DFT results

Within DFT-r2SCAN, Ca4Zn3Ga5 (#6) is found to have a shortest Zn–Ga distance of 2.56 Å, a closest Ga–Ga contact distance of 2.62 Å, a shortest Ca–Zn distance of 3.06 Å and a shortest Ca–Ga distance of 3.07 Å.
Within r2SCAN+rVV10, C20H31N8O11V3Zn2 (#1) is found to have a shortest O–H distance of 0.98 Å, a shortest C–H distance of 1.08 Å, a shortest C–N distance of 1.32 Å, a shortest V–O distance of 1.61 Å and a shortest Zn–O distance of 1.89 Å.
Ba4PdSBr2 (P2/m) was studied in r2SCAN+rVV10, where its shortest Ba–Pd distance equals 3.10 Å, its shortest Ba–S distance equals 3.15 Å and its shortest Ba–Br distance equals 3.42 Å.
SrSmCuS3 (#62) was studied in DFT-r2SCAN, where its shortest Cu–S distance equals 2.32 Å, its shortest Sm–S distance equals 2.76 Å and its shortest Sr–S distance equals 3.02 Å.